Calculated properties

r2SCAN+rVV10 gives BaBiSb [#63] an electron occupation of the 5s subshell per antimony atom of 1.8, a mean energy of the filled antimony 5s states measured from the Fermi level of -9.36 eV, an electron occupation of the 5p subshell per antimony atom of 3.9 and a mean energy of the filled antimony 5p states measured from the Fermi level of -2.69 eV.
r2SCAN predicts that Ba4AgGe3 [#25] has a DOS(EF) of 0.36 per eV per atom.
r2SCAN gives Y4Ga6Al7 [#229] an imaginary part of the interband dielectric function at 0.5 eV of 127, an imaginary part of the interband dielectric function at 0.75 eV of 48, an imaginary part of the interband dielectric function at 1 eV of 46, an imaginary part of the interband dielectric function at 1.25 eV of 46, an imaginary part of the interband dielectric function at 1.5 eV of 45 and an imaginary part of the interband dielectric function at 2 eV of 32.
r2SCAN predicts that Ir2Ta9S6 [#189] has a C_abs/V of a small sphere in water (400–700 nm) of 12 μm²/μm³ and a C_abs/V of a small sphere in water (700–1350 nm) of 4.5 μm²/μm³.
r2SCAN gives FeSn4 [#139] a mean Fe spin moment together with the spin it induces in its surroundings of 1.85 Bohr magnetons.
HSE06 gives Pu2TiF8 [#12] a largest magnitude of the magnetisation integrated over one Pu-centred atomic sphere of 4.49 Bohr magnetons and a largest magnitude of the magnetisation integrated over one Ti-centred atomic sphere of 1.17 Bohr magnetons.
r2SCAN predicts that Zr2ZnB2 [#65] has a stiffness matrix element C44 of 145 GPa, a stiffness matrix element C55 of 183 GPa and a stiffness matrix element C66 of 139 GPa.
r2SCAN+U predicts that Ni2SiO4 [Pnma] has an average net Bader charge per Ni atom of 1.36 e, an average net Bader charge per Si atom of 3.29 e and an average net Bader charge per O atom of -1.50 e.
r2SCAN predicts that SrWON2 [#29] has a splitting of the top two valence bands of 0.00 eV.
r2SCAN+U predicts that NiCoTeO6 [#102] has an incompressibility of 195 GPa.
r2SCAN predicts that Y4GaC2Bi [P-6m2] has a distance between the nearest yttrium and carbon atoms of 2.45 Å, a distance between the nearest yttrium and gallium atoms of 3.18 Å and a distance between the nearest yttrium and bismuth atoms of 3.38 Å.
r2SCAN gives FeSi-type PtGa a N_5d(EF) of Pt in states/(eV·Pt atom) of 0.18, a N_4s(EF) of Ga in states/(eV·Ga atom) of 0.043 and a N_4p(EF) of Ga in states/(eV·Ga atom) of 0.17.